| crystal | space group | theory | rms displacement along one axis at 298 K (Sn) [Å] | rms displacement along one axis at 298 K (B) [Å] | rms displacement along one axis at 298 K (O) [Å] | rms displacement along one axis at 298 K (F) [Å] |
|---|---|---|---|---|---|---|
| trigonal SnB2O3F2 | P31m | r2SCAN+rVV10 | 0.084 | 0.071 | 0.078 | 0.089 |